Computed values

orthorhombic ordered Ge0.5Sn0.5O2 (No. 65), substitutional Bi on the Ge site, 1 in every 4 substituted | PBE (remark: doubtful: it includes the strain energy of another functional's geometry) | substitution energy E_sub: 2.42 eV